Calculated properties

formula	space group	functional	result
YGaAlN$_{3}$	No. 8	HSE06@PBE	computed band gap 3.67 eV
HTaO3	R-3	SevenNet-l3i5 (machine-learned potential)	formation energy -1.77 eV/atom